Simulation summary

r2SCAN run on ScHfTa₂C₄ (P2/m) finished: unscreened Drude ħω_p = 5.43 eV, lowest bulk plasmon energy = 22.03 eV, solar absorptance of an opaque sample = 52 %, light transmittance τv of a 10 nm layer = 34 %, hyperbolic bandwidth = 0.00 eV, absorptive part ε2 of the interband dielectric function averaged from 800 to 2500 nm = 7.3
r2SCAN run on Ca₂Rh₃P₂ (C2/m) finished: unscreened Drude ħω_p = 3.41 eV, minimum Drude plasma frequency over polarization directions = 1.82 eV, lowest bulk plasmon energy = 17.17 eV, plasmonic figure of merit −ε′/ε″ at 633 nm = 0.04, solar absorptance of an opaque sample = 46 %, light transmittance τv of a 10 nm layer = 34 %
r2SCAN run on Zr₄InAlC₂ (P6̄m2) finished: unscreened Drude ħω_p = 3.83 eV, minimum Drude plasma frequency over polarization directions = 1.72 eV, lowest bulk plasmon energy = 15.96 eV, solar absorptance of an opaque sample = 49 %, light transmittance τv of a 10 nm layer = 28 %, hyperbolic bandwidth = 0.00 eV
r2SCAN run on YPd₄ZnAl₂ (R3̄m) finished: unscreened Drude ħω_p = 5.52 eV, minimum Drude plasma frequency over polarization directions = 4.49 eV, lowest bulk plasmon energy = 12.49 eV, plasmonic figure of merit −ε′/ε″ at 633 nm = 1.3, solar absorptance of an opaque sample = 29 %, light transmittance τv of a 10 nm layer = 41 %
r2SCAN run on inverse Heusler Fe₂RuSi finished: unscreened Drude ħω_p = 4.72 eV, lowest bulk plasmon energy = 20.78 eV, solar absorptance of an opaque sample = 44 %, light transmittance τv of a 10 nm layer = 14 %, absorptive part ε2 of the interband dielectric function averaged from 800 to 2500 nm = 21
r2SCAN run on YCuIn (Pmma) finished: unscreened Drude ħω_p = 3.47 eV, minimum Drude plasma frequency over polarization directions = 2.05 eV, lowest bulk plasmon energy = 12.87 eV, plasmonic figure of merit −ε′/ε″ at 633 nm = 0.18, solar absorptance of an opaque sample = 41 %, light transmittance τv of a 10 nm layer = 27 %
r²SCAN+rVV10 run on Y₆As₂PTe₃ (C2/m) finished: unscreened Drude ħω_p = 3.29 eV, minimum Drude plasma frequency over polarization directions = 2.41 eV, lowest bulk plasmon energy = 16.24 eV, solar absorptance of an opaque sample = 61 %, light transmittance τv of a 10 nm layer = 57 %, hyperbolic bandwidth = 0.48 eV
r²SCAN+rVV10 run on La₂AsTe (P4/mmm) finished: unscreened Drude ħω_p = 4.03 eV, minimum Drude plasma frequency over polarization directions = 3.98 eV, lowest bulk plasmon energy = 1.28 eV, width Δ(ħω) of the transparency band above the plasmon = 0.14 eV, solar absorptance of an opaque sample = 62 %, light transmittance τv of a 10 nm layer = 54 %
r2SCAN run on La₃CuGa₁₀ (Pmmm) finished: unscreened Drude ħω_p = 3.44 eV, minimum Drude plasma frequency over polarization directions = 2.06 eV, lowest bulk plasmon energy = 13.55 eV, plasmonic figure of merit −ε′/ε″ at 633 nm = 0.01, solar absorptance of an opaque sample = 41 %, light transmittance τv of a 10 nm layer = 19 %
r2SCAN run on Cu6TiVSe8 (P-4m2) finished: unscreened Drude ħω_p = 1.68 eV, lowest bulk plasmon energy = 17.11 eV, solar absorptance of an opaque sample = 73 %, light transmittance τv of a 10 nm layer = 55 %, hyperbolic bandwidth = 0.00 eV, absorptive part ε2 of the interband dielectric function averaged from 800 to 2500 nm = 1.2
r2SCAN run on SrAg₂Ga₂ (I4/mmm) finished: unscreened Drude ħω_p = 5.46 eV, minimum Drude plasma frequency over polarization directions = 4.95 eV, plasmonic figure of merit −ε′/ε″ at 633 nm = 0.74, solar absorptance of an opaque sample = 33 %, light transmittance τv of a 10 nm layer = 31 %, absorptive part ε2 of the interband dielectric function averaged from 800 to 2500 nm = 24
r2SCAN run on HfCu4Zn8 (I4/mmm) finished: unscreened Drude ħω_p = 4.74 eV, minimum Drude plasma frequency over polarization directions = 4.50 eV, lowest bulk plasmon energy = 13.36 eV, plasmonic figure of merit −ε′/ε″ at 633 nm = 0.82, solar absorptance of an opaque sample = 32 %, light transmittance τv of a 10 nm layer = 33 %
r2SCAN run on Sc₄Ni₂RuGa (R3̄m) finished: unscreened Drude ħω_p = 3.97 eV, minimum Drude plasma frequency over polarization directions = 3.88 eV, lowest bulk plasmon energy = 13.59 eV, solar absorptance of an opaque sample = 44 %, light transmittance τv of a 10 nm layer = 34 %, hyperbolic bandwidth = 0.00 eV
r²SCAN+rVV10 run on SrCaRhGa (R3m) finished: unscreened Drude ħω_p = 4.03 eV, minimum Drude plasma frequency over polarization directions = 3.47 eV, lowest bulk plasmon energy = 5.86 eV, plasmonic figure of merit −ε′/ε″ at 633 nm = 0.41, solar absorptance of an opaque sample = 39 %, light transmittance τv of a 10 nm layer = 43 %
r2SCAN run on ScPt₃Zn₂ (P4/mmm) finished: unscreened Drude ħω_p = 4.68 eV, minimum Drude plasma frequency over polarization directions = 4.55 eV, plasmonic figure of merit −ε′/ε″ at 633 nm = 0.36, solar absorptance of an opaque sample = 39 %, light transmittance τv of a 10 nm layer = 24 %, hyperbolic bandwidth = 0.00 eV
r2SCAN run on Ta₄BSe₅ (C2/m) finished: unscreened Drude ħω_p = 2.30 eV, minimum Drude plasma frequency over polarization directions = 0.81 eV, lowest bulk plasmon energy = 21.45 eV, solar absorptance of an opaque sample = 57 %, light transmittance τv of a 10 nm layer = 27 %, hyperbolic bandwidth = 0.50 eV
r2SCAN run on Sr2ZnSi3 (Fmmm) finished: unscreened Drude ħω_p = 3.24 eV, minimum Drude plasma frequency over polarization directions = 2.15 eV, lowest bulk plasmon energy = 12.93 eV, solar absorptance of an opaque sample = 59 %, light transmittance τv of a 10 nm layer = 48 %, hyperbolic bandwidth = 0.00 eV
r2SCAN run on CaPtGe (Pnma) finished: unscreened Drude ħω_p = 4.08 eV, minimum Drude plasma frequency over polarization directions = 3.28 eV, lowest bulk plasmon energy = 13.74 eV, plasmonic figure of merit −ε′/ε″ at 633 nm = 0.38, solar absorptance of an opaque sample = 43 %, light transmittance τv of a 10 nm layer = 47 %
r²SCAN+rVV10 run on SnBi (P4/nmm) finished: unscreened Drude ħω_p = 5.89 eV, minimum Drude plasma frequency over polarization directions = 3.92 eV, lowest bulk plasmon energy = 13.28 eV, plasmonic figure of merit −ε′/ε″ at 633 nm = 0.30, solar absorptance of an opaque sample = 36 %, light transmittance τv of a 10 nm layer = 15 %
r2SCAN run on NiAs-type BeTe (P63/mmc) finished: unscreened Drude ħω_p = 2.45 eV, minimum Drude plasma frequency over polarization directions = 2.10 eV, lowest bulk plasmon energy = 17.95 eV, solar absorptance of an opaque sample = 57 %, light transmittance τv of a 10 nm layer = 15 %, hyperbolic bandwidth = 0.00 eV
r2SCAN run on Sc₂PTe (R3̄m) finished: unscreened Drude ħω_p = 3.72 eV, minimum Drude plasma frequency over polarization directions = 2.17 eV, lowest bulk plasmon energy = 17.25 eV, interband threshold energy Eib = 0.35 eV, solar absorptance of an opaque sample = 61 %, light transmittance τv of a 10 nm layer = 44 %
r2SCAN run on MgIn₈Sn₂ (P4/mmm) finished: unscreened Drude ħω_p = 6.25 eV, minimum Drude plasma frequency over polarization directions = 5.83 eV, lowest bulk plasmon energy = 11.41 eV, plasmonic figure of merit −ε′/ε″ at 633 nm = 1.8, solar absorptance of an opaque sample = 13 %, light transmittance τv of a 10 nm layer = 13 %
r2SCAN run on Nb4BBi2 (I4/m) finished: unscreened Drude ħω_p = 2.74 eV, minimum Drude plasma frequency over polarization directions = 2.53 eV, lowest bulk plasmon energy = 19.24 eV, solar absorptance of an opaque sample = 45 %, light transmittance τv of a 10 nm layer = 19 %, hyperbolic bandwidth = 0.00 eV
r2SCAN run on La₄Sn₅Si₂ (P2/m) finished: unscreened Drude ħω_p = 3.08 eV, minimum Drude plasma frequency over polarization directions = 2.28 eV, lowest bulk plasmon energy = 13.01 eV, plasmonic figure of merit −ε′/ε″ at 633 nm = 0.14, solar absorptance of an opaque sample = 41 %, light transmittance τv of a 10 nm layer = 26 %
r2SCAN run on Zr₃TaSi₂ (Fmm2) finished: unscreened Drude ħω_p = 3.15 eV, minimum Drude plasma frequency over polarization directions = 2.03 eV, lowest bulk plasmon energy = 18.31 eV, solar absorptance of an opaque sample = 44 %, light transmittance τv of a 10 nm layer = 23 %, hyperbolic bandwidth = 0.00 eV
r2SCAN run on BaZn₃Al₃ (P2₁/m) finished: unscreened Drude ħω_p = 3.76 eV, minimum Drude plasma frequency over polarization directions = 2.95 eV, lowest bulk plasmon energy = 11.45 eV, plasmonic figure of merit −ε′/ε″ at 633 nm = 0.32, solar absorptance of an opaque sample = 32 %, light transmittance τv of a 10 nm layer = 16 %
r2SCAN run on Hf₄Bi₂SbP (P3̄m1) finished: unscreened Drude ħω_p = 2.40 eV, minimum Drude plasma frequency over polarization directions = 2.12 eV, lowest bulk plasmon energy = 17.89 eV, solar absorptance of an opaque sample = 47 %, light transmittance τv of a 10 nm layer = 27 %, hyperbolic bandwidth = 0.00 eV
r2SCAN run on Ag₈Al₃ (C2/m) finished: unscreened Drude ħω_p = 7.81 eV, minimum Drude plasma frequency over polarization directions = 7.22 eV, plasmonic figure of merit −ε′/ε″ at 633 nm = 1.1, solar absorptance of an opaque sample = 21 %, light transmittance τv of a 10 nm layer = 32 %, hyperbolic bandwidth = 0.00 eV
r2SCAN run on Hf6CuAl2 (P-62m) finished: unscreened Drude ħω_p = 3.97 eV, minimum Drude plasma frequency over polarization directions = 1.95 eV, lowest bulk plasmon energy = 16.06 eV, solar absorptance of an opaque sample = 44 %, light transmittance τv of a 10 nm layer = 20 %, hyperbolic bandwidth = 0.00 eV
r2SCAN run on IrPd2Zn4 (I4/mmm) finished: unscreened Drude ħω_p = 5.59 eV, minimum Drude plasma frequency over polarization directions = 4.78 eV, lowest bulk plasmon energy = 12.85 eV, plasmonic figure of merit −ε′/ε″ at 633 nm = 0.04, solar absorptance of an opaque sample = 42 %, light transmittance τv of a 10 nm layer = 29 %
r2SCAN run on V2Ni4Pt3 (C2/m) finished: unscreened Drude ħω_p = 2.74 eV, minimum Drude plasma frequency over polarization directions = 2.34 eV, plasmonic figure of merit −ε′/ε″ at 633 nm = 0.25, solar absorptance of an opaque sample = 31 %, light transmittance τv of a 10 nm layer = 9 %, hyperbolic bandwidth = 0.00 eV
r2SCAN run on SrIrPdGa₂ (P4/nmm) finished: unscreened Drude ħω_p = 4.38 eV, minimum Drude plasma frequency over polarization directions = 3.51 eV, lowest bulk plasmon energy = 12.61 eV, plasmonic figure of merit −ε′/ε″ at 633 nm = 0.43, solar absorptance of an opaque sample = 36 %, light transmittance τv of a 10 nm layer = 30 %